DFT results

compound; functional; remark; thermochemical threshold energy at 0 K [eV]
gas-phase EI fragmentation pathway SeO2 + e⁻ → SeO + O⁺ + 2e⁻; CCSD(T)//ωB97X-D3(BJ); not checked against measurements; 17.73